{"compound": "ferroelectric orthorhombic HfO₂", "system": "silicon-for-hafnium substitution paired with a silicon-for-hafnium substitution", "method": "HSE06", "remark": "the host may rearrange around Si_Hf–Si_Hf(+2)", "association energy for Si_Hf• + Si_Hf• ⇌ (Si_Hf-Si_Hf)•• (positive means attraction) [eV]": 0.74}